Computed values

Calculations on TiF4 adsorbed on Si-terminated C54-TiSi2(111) precovered with 5.9 I per nm² (1.36 nm² cell) with RPBE//rev-vdW-DF2 (remark: the same calculation in rev-vdW-DF2 missed its lab check on clean surfaces; the layer has a lower arrangement that the search missed) yield an adsorption energy (negative if bound) of 0.27 eV and a change in adsorption energy from the clean surface (positive if weaker) of 0.18 eV.
With RPBE-D3//r2SCAN+rVV10, we obtain for Mo(CO)6 on 4H-polytype SiC(0001) whose top Si atoms each carry one H (not dissociated, surface concentration 1.02E14 cm-2) (remark: not checked against measurements) an adsorption energy (negative if bound) of -0.34 eV.
Calculations on Mo((CH3)3CN)2(N(CH3)2)2 adsorbed on Mo(321) precovered with 5.4 Si per nm² (1.67 nm² cell) with RPBE//rev-vdW-DF2 (remark: the same calculation in rev-vdW-DF2 missed its lab check on clean surfaces) yield an adsorption energy (negative if bound) of 1.16 eV.
Calculations on adsorbed SiH$_3$N(CH$_3$)$_2$ on CoSi(100) (mixed Co/Si termination, CO precoverage 3.4 nm⁻²) (1.17 nm² cell) with r2SCAN+rVV10//rev-vdW-DF2 (remark: the same calculation in rev-vdW-DF2 missed its lab check on clean surfaces; an adsorbed state may be short-lived; it may split as it lands; the slab's lower magnetic state isn't used) yield an adsorption energy (negative if bound) of -2.56 eV.
Calculations on H$_2$ adsorbed on Rh(211) precovered with hexafluoroacetylacetonate at 2.2 per nm² (1.78 nm² cell, hfac: hexafluoroacetylacetonate) with optB88-vdW//rev-vdW-DF2 (remark: the same calculation in rev-vdW-DF2 missed its lab check on clean surfaces; it may split as it lands; the search may have missed a lower arrangement of the layer) yield an adsorption energy (negative if bound) of -0.24 eV.
With rev-vdW-DF2//r2SCAN+rVV10, we obtain for EtSH adsorbed on bare Ge(111), with adatoms and rest atoms (2×2) (coverage 0.60 per nm², intact) (remark: the same calculation in r2SCAN+rVV10 missed its lab check; a bond of the surface opens) an adsorption energy (negative if bound) of -0.49 eV.
With rev-vdW-DF2//r2SCAN+rVV10, we obtain for CH$_4$ on the SrO-terminated, hydroxylated tetragonal SrTiO$_3$(001) surface (3.3 nm⁻² OH bridging two Sr atoms, 3.3 nm⁻² lattice OH) (coverage 0.83 per nm², intact) (remark: not checked against measurements; the real surface's reconstruction is left out; the surface is metastable, as it has a lower form) an adsorption energy (negative if bound) of -0.17 eV.
With r2SCAN+rVV10, we obtain for HCOOH adsorbed on hydroxylated bixbyite In2O3(111), with 3.4 bridging OH per nm² (coverage 0.56 per nm², intact) (remark: not checked against measurements; at best metastable, as a reacted form is lower in r2SCAN+rVV10) an adsorption energy (negative if bound) of -1.24 eV.
With rev-vdW-DF2//r2SCAN+rVV10, we obtain for HCOOH on a fluorinated rutile SnO$_2$(110) slab with 4.7 terminal and 4.7 bridging F per square nanometre (coverage 0.78 per nm², intact) (remark: not checked against measurements; depends on the slab's thickness) an adsorption energy (negative if bound) of -0.54 eV.
With rev-vdW-DF2, we obtain for TiCpCl3 adsorbed on Al-terminated Al3Ti(110) precovered with 7.1 CH3 per nm² (1.4 nm² cell) (remark: this method missed its lab check on clean surfaces; an adsorbed state may be short-lived; the layer has a lower arrangement that the search missed; the layer is metastable) an adsorption energy (negative if bound) of -0.46 eV.
Calculations on N2H4 adsorbed on Ru(10-15) precovered with 1.8 (EtCp) per nm² (1.69 nm² cell) with optB88-vdW//rev-vdW-DF2 (remark: the same calculation in rev-vdW-DF2 missed its lab check on clean surfaces) yield an adsorption energy (negative if bound) of -1.50 eV.
With HSE06-D3//r2SCAN+rVV10, we obtain for WF$_6$ on AlN(10$\bar{1}$0) with OH on all top Al sites and H on all top N sites, one per site (coverage 1.08 per nm², intact) (remark: not checked against measurements; partly dissociated, with a bond stretched by over 18%; the surface is metastable, as it has a lower form; at best metastable, as a reacted form is lower in r2SCAN+rVV10; a bond of the surface opens) an adsorption energy (negative if bound) of -1.32 eV.
Calculations on atomic I adsorbed on Si-terminated IrSi(011) (axes b < a < c) precovered with 5.1 F per nm² (1.57 nm² cell) with optB88-vdW//rev-vdW-DF2 (remark: the same calculation in rev-vdW-DF2 missed its lab check on clean surfaces) yield an adsorption energy (negative if bound) of -2.44 eV and a change in adsorption energy from the clean surface (positive if weaker) of 0.12 eV.
With RPBE-D3//r2SCAN+rVV10, we obtain for RuO$_4$ on Si(100)-(2×1) with each dimer atom capped by a single F (coverage 0.85 per nm², intact) (remark: not checked against measurements; at best metastable, as a reacted form is lower in r2SCAN+rVV10) an adsorption energy (negative if bound) of -0.40 eV.
With ωB97M-V//r2SCAN+rVV10, we obtain for atomic N adsorbed on α-cristobalite SiO2(101) with 4.9 Cl per nm² (coverage 0.61 per nm²) (remark: not checked against measurements; at best metastable, as a reacted form is lower in r2SCAN+rVV10) an adsorption energy (negative if bound) of -0.11 eV and an adsorption energy (against half a free N2 molecule) of 4.90 eV.
With RPBE//rev-vdW-DF2, we obtain for Si$_2$Cl$_6$* on TaSi$_2$(10$\bar{1}$2) (Si-terminated) with 7.9 Cl per nm² pre-adsorbed (1.53 nm² cell) (remark: the same calculation in rev-vdW-DF2 missed its lab check on clean surfaces; the surface itself rearranges; the layer rearranges into a lower form than its reference; an adsorbed state may be short-lived; may include a further rebuilding of the surface) an adsorption energy (negative if bound) of 0.25 eV and a change in adsorption energy from the clean surface (positive if weaker) of -0.17 eV.